{"formula": "vanadium gallium silicide (V3GaSi5)", "sg": "P3121", "case": "(10-10) facet", "xc": "DFT (r2SCAN)", "surface energy [J/m²]": 2.2}
{"formula": "sodium indium telluride (Na4In2Te3)", "sg": "R-3m", "case": "(0001) facet", "xc": "r2SCAN+rVV10", "surface energy [J/m²]": 0.3}
{"formula": "VSiO3", "sg": "R-3", "case": "(2-1-13) facet", "xc": "r2SCAN+U", "surface energy [J/m²]": 1.4}
{"formula": "SiTeS", "sg": "P21/c", "case": "(100) facet", "xc": "r2SCAN+rVV10", "surface energy [J/m²]": 0.1}
{"formula": "La2Th intermetallic", "sg": "Immm", "case": "(001) facet", "xc": "r2SCAN+rVV10", "surface energy [J/m²]": 1.0}
{"formula": "Hf2Cu2Ga3 intermetallic", "sg": "Cmcm", "case": "(010) facet", "xc": "DFT (r2SCAN)", "surface energy [J/m²]": 1.8}
{"formula": "strontium palladium silicide (Sr2Pd6Si)", "sg": "Fm-3m", "case": "(331) facet", "xc": "DFT (r2SCAN)", "remark": "perhaps lowered by a distortion", "surface energy [J/m²]": 1.3}
{"formula": "nickel platinum gallium sulfide (Ni8PtGa18S36)", "sg": "C2/m", "case": "(001) facet", "xc": "r2SCAN+rVV10", "surface energy [J/m²]": 0.1}
{"formula": "KBaSiTe3", "sg": "C2/m", "case": "(11-1) facet", "xc": "DFT (r2SCAN)", "surface energy [J/m²]": 0.3}
{"formula": "lead aluminum niobium oxide (Pb2AlNbO6)", "sg": "Fm-3m", "case": "(11-23) facet", "xc": "DFT (r2SCAN)", "surface energy [J/m²]": 1.0}
{"formula": "ordered Mg0.5Cd0.5As2", "sg": "F222", "case": "(137) facet", "xc": "DFT (r2SCAN)", "remark": "may be polar", "surface energy [J/m²]": 0.6}
{"formula": "ordered AlSb0.5As0.5", "sg": "Pmn21", "case": "(160) facet", "xc": "r2SCAN+rVV10", "surface energy [J/m²]": 0.7}
{"formula": "beryllium vanadium oxide (BeV2O4)", "sg": "P21/c", "case": "(11-2) facet", "xc": "r2SCAN+U", "surface energy [J/m²]": 1.6}
{"formula": "Ni2In2Al", "sg": "P-3m1", "case": "(0001) surface, no spin", "xc": "DFT-PBEsol", "surface energy [J/m²]": 1.2}
{"formula": "Sr4CuO2(O2)3", "sg": "Cc", "case": "(010) facet", "xc": "r2SCAN+U+rVV10", "surface energy [J/m²]": 0.5}
{"formula": "rhenium cobalt silicide (Re3CoSi4)", "sg": "R3", "case": "(3-1-21) facet, NSP calculation", "xc": "DFT (r2SCAN)", "surface energy [J/m²]": 2.5}
{"formula": "PbIn16Se7S16", "sg": "Cmm2", "case": "(100) facet", "xc": "DFT (r2SCAN)", "remark": "perhaps lowered by a distortion", "surface energy [J/m²]": 0.4}
{"formula": "LiCl·H2O", "sg": "Pmma", "case": "(201) surface", "xc": "r2SCAN+rVV10", "surface energy [J/m²]": 0.4}
{"formula": "LuNiIn2 intermetallic", "sg": "Cmcm", "case": "(112) facet, NSP calculation", "xc": "DFT (r2SCAN)", "surface energy [J/m²]": 1.2}
{"formula": "cadmium aluminum tin oxide (CdAl16Sn7O32)", "sg": "Pm", "case": "(010) facet", "xc": "DFT (r2SCAN)", "remark": "perhaps lowered by a distortion", "surface energy [J/m²]": 1.0}
{"formula": "magnesium zinc indium telluride (Mg3Zn8InTe12)", "sg": "P1", "case": "(100) facet", "xc": "DFT (r2SCAN)", "remark": "may be polar", "surface energy [J/m²]": 0.3}
{"formula": "ordered Ga0.5Al0.5N", "sg": "Pna21", "case": "(120) facet", "xc": "r2SCAN+rVV10", "surface energy [J/m²]": 2.3}
{"formula": "Ag7MgBeAl7Te16", "sg": "P2", "case": "(11-1) facet", "xc": "DFT (r2SCAN)", "surface energy [J/m²]": 0.3}
{"formula": "calcium vanadium oxide (Ca4V2O9)", "sg": "P21/m", "case": "(100) facet", "xc": "r2SCAN+U", "surface energy [J/m²]": 0.5}